{"formula": "orthorhombic MgHfTiO5", "sg": "Cmc21, No. 36", "xc": "SevenNet-0 (machine-learned potential)", "mean atomic volume [A^3/atom]": 12.6}
{"formula": "ringwoodite (dimagnesium silicate)", "case": "cadmium replacing magnesium, 1/16 substitution", "xc": "HSE06", "theoretical largest eigenvalue gap in the neighborhood of the Fermi level [eV]": 6.108, "theoretical occupied-unoccupied gap [eV]": 6.108, "experimental value": "undoped Mg2SiO4 (forsterite, olivine, Pnma): band gap 8.8 eV (approximate)"}
{"formula": "cubic CoFe", "sg": "Pm-3m, No. 221", "case": "(110) face, 5.9 Å thick film", "xc": "TM", "theoretical energy band gap [eV]": 0.00, "experimental value": "bulk CoFe (phase not stated): band gap 0 eV (metallic, no gap)"}
{"formula": "triclinic Au5Ag2", "sg": "P-1, No. 2", "case": "neutral antisite gold on the silver sublattice, simulation box of 28 atoms", "xc": "GAM", "D(E) averaged from about 0.4 eV below to about 0.4 eV above E_F [states/eV per atom]": 0.266}